Calculated properties

The (101) surface of Ba3ThTe7 in Imm2 was studied in r2SCAN+rVV10, where its surface energy equals 0.48 J/m2.

Within r2SCAN+U, the (100) surface of AlMoO3 in C2/c is found to have a surface energy of 1.64 J/m2.

The (011) face of monoclinic KCuMnSe₃ in P2₁/m, #11 was studied in DFT (r2SCAN), where its surface energy equals 0.33 J/m2.

Within DFT (r2SCAN), the (010) face of monoclinic Ga₂AlAsTe₃ in Cm, #8 is found to have a surface energy of 0.29 J/m2.